Calculated properties

When CdGa₂SiAs₄ [I-42m, No. 121] is calculated with r2SCAN+rVV10, the B0 is 72 GPa.
We ran r2SCAN+U on La₄V₃SiO₁₆ [C2, No. 5] and found that its B0 is 113 GPa.
When AcMgSi [P4/nmm, No. 129] is calculated with r2SCAN meta-GGA, the B0 is 55 GPa.
When V₂O₅ [P4/n, No. 85] is calculated with r2SCAN meta-GGA, the B0 is 31 GPa. When V2O5 (Pmmn) is measured, the bulk modulus is 50 GPa.
We ran r2SCAN meta-GGA on Hf3Zr9O4 [R32] and found that its B0 is 145 GPa.
When UHf₃C₄ [Pm-3m, No. 221] is calculated with DFT (PBEsol), the B0 is 242 GPa.
We ran r2SCAN meta-GGA on RhTe [P6₃/mmc, No. 194] and found that its B0 is 135 GPa.
We ran r2SCAN meta-GGA on LiZn2Ta2F15 [P3c1] and found that its B0 is 24 GPa.
We ran r2SCAN meta-GGA on Ga₉Ge₂SiBiAs₅ [Cm, No. 8] and found that its B0 is 62 GPa.
We ran DFT (PBEsol) on Na2Nb2As2O [I4/mmm] and found that its B0 is 74 GPa.
We ran r2SCAN meta-GGA on Ni₁₃Si₃ [Im-3m, No. 229] and found that its B0 is 233 GPa.
We ran r2SCAN meta-GGA on CdGe₃O₇ [P-1, No. 2] and found that its B0 is 110 GPa.
We ran r2SCAN meta-GGA on Zr₅N₆ [Cmcm, No. 63] and found that its B0 is 233 GPa.
When Ba3PS [P3m1] is calculated with r2SCAN+rVV10, the B0 is 17 GPa.
When LuMnP [Pnma, No. 62] is calculated with r2SCAN meta-GGA, the B0 is 112 GPa.
When Ca₂Al₂Hf₂O₉ [Pbcn, No. 60] is calculated with r2SCAN meta-GGA, the B0 is 133 GPa.
We ran r2SCAN meta-GGA on Cs₃Rh₂Se₄ [C2/c, No. 15] and found that its B0 is 21 GPa.
When Lu₂V₂Si₃O₁₂ [I4₁/acd, No. 142] is calculated with r2SCAN+U+rVV10, the B0 is 172 GPa.
We ran DFT (PBEsol) on UBC [Cmcm] and found that its B0 is 229 GPa.
We ran r2SCAN meta-GGA on V₃Mn₅Si₁₆ [P2₁/m, No. 11] and found that its B0 is 199 GPa.
When CuCoAl₂O₆ [R3, No. 146] is calculated with r2SCAN+U, the B0 is 232 GPa.
When Fe₂Pt₃Al [P-3m1, No. 164] is calculated with r2SCAN meta-GGA, the B0 is 206 GPa.
When Fe₂NiSi₃ [P2₁2₁2₁, No. 19] is calculated with r2SCAN meta-GGA, the B0 is 190 GPa.
We ran r2SCAN meta-GGA on Mn2As2O7 [C2/c] and found that its B0 is 111 GPa.